Simulation summary

Sr₄As₂O(101)/Zn₂PN₃(100) interface by r2SCAN+rVV10 → work of interfacial separation 1.17 J/m², minimum distance across the interface d_min 1.92 Å, interface dipole potential step ΔV -1.49 eV